Calculated properties

We ran HSE06@PBE on Ga5AlN6 [Cm] and found that its calculated largest energy gap near the Fermi level is 3.301 eV and its calculated E$_{gap}$ (HOMO-LUMO) is 3.301 eV. We ran r²SCAN+D3(BJ) on a sheet of NbSeSBr2 [C2/m] (1 layer) and found that its cleaving energy is 0.27 J m⁻². When a neutral As vacancy (V$_{As}$) in B1 ScAs (supercell size: 32 atoms, chemical potential limit: As-rich) is calculated with PET-MAD-S 1.6 (machine-learned potential), the formation energy is 3.56 eV. We ran PW91 on the (100) surface of SbVTe4 [Pmn21] (7.2 Å film) (remark: doubtful: it includes the strain energy of another functional's geometry) and found that its surface formation energy is 0.08 J m⁻².